Relaxed structures from a DFT study of the reaction SiH4* → SiH3* + H* on Si-terminated tetragonal MoSi2(112) precovered with 6.5 Br per nm²

They can include metastable forms and reference structures, such as a clean host or a free molecule. Learned potentials proposed many of the starting structures, and made any amorphous part.

A slab (Br8Mo24Si60), relaxed in rev-vdW-DF2 with the first 48 atoms held:
92
Lattice="12.8556 0 0 -3.222 9.6417 0 0 0 25" pbc="T T F"
Si 3.178 3.18 6
Si 9.606 3.18 6
Si -0.039 6.394 6
Si 6.389 6.394 6
Si 3.172 9.608 6
Si 9.6 9.608 6
Si 5.609 2.397 6.673
Si 12.036 2.397 6.673
Si 2.392 5.611 6.673
Si 8.82 5.611 6.673
Si -0.825 8.825 6.673
Si 5.603 8.825 6.673
Mo 1.581 1.583 7.321
Mo 8.009 1.583 7.321
Mo 4.793 4.797 7.321
Mo 11.22 4.797 7.321
Mo 1.576 8.011 7.321
Mo 8.004 8.011 7.321
Si 3.982 0.769 7.968
Si 10.41 0.769 7.968
Si 0.765 3.983 7.968
Si 7.193 3.983 7.968
Si 3.977 7.197 7.968
Si 10.404 7.197 7.968
Si 3.196 3.199 8.641
Si 9.624 3.199 8.641
Si -0.02 6.413 8.641
Si 6.407 6.413 8.641
Si 3.191 9.627 8.641
Si 9.619 9.627 8.641
Mo 5.597 2.385 9.289
Mo 12.024 2.385 9.289
Mo 2.38 5.599 9.289
Mo 8.808 5.599 9.289
Mo -0.836 8.813 9.289
Mo 5.591 8.813 9.289
Si 1.57 1.571 9.937
Si 7.997 1.571 9.937
Si 4.781 4.785 9.937
Si 11.209 4.785 9.937
Si 1.564 7.999 9.937
Si 7.992 7.999 9.937
Si 4 0.787 10.609
Si 10.428 0.787 10.609
Si 0.784 4.001 10.609
Si 7.212 4.001 10.609
Si 3.995 7.215 10.609
Si 10.423 7.215 10.609
Mo 6.414 6.41 11.249
Mo 3.188 3.187 11.259
Mo 9.639 3.197 11.302
Mo -0.032 6.412 11.252
Mo 3.187 9.625 11.254
Mo 9.625 9.618 11.298
Si 5.606 2.386 11.856
Si 2.37 5.627 11.871
Si 8.822 5.622 11.868
Si -0.889 8.832 11.885
Si 5.622 8.826 11.854
Si 12.029 2.404 11.996
Si 1.665 1.575 12.574
Si 1.706 7.972 12.565
Si -1.574 4.848 12.665
Si 4.773 4.789 12.704
Si 7.993 8.005 12.719
Si 7.961 1.564 12.774
Mo 4.039 0.787 13.148
Mo 7.159 3.997 13.106
Mo 4.031 7.215 13.113
Mo 10.376 0.74 13.152
Mo 0.863 4.052 13.152
Mo 10.409 7.164 13.235
Si 3.224 3.135 13.845
Si 9.444 3.419 13.787
Si 6.349 6.361 13.823
Si 12.681 0.217 13.867
Si 3.176 9.556 13.853
Si -0.145 8.255 14.096
Si 5.7 2.406 14.475
Si 2.723 5.516 14.466
Si 8.611 5.727 14.499
Si -0.274 5.905 14.475
Si 5.62 8.793 14.463
Si 0.554 2.318 14.784
Br 10.337 2.176 15.526
Br -2.717 8.414 15.645
Br 5.726 2.288 16.734
Br 2.995 5.49 16.708
Br -0.714 5.656 16.697
Br 5.643 8.712 16.73
Br 8.401 5.529 16.751
Br 1.158 2.048 16.929
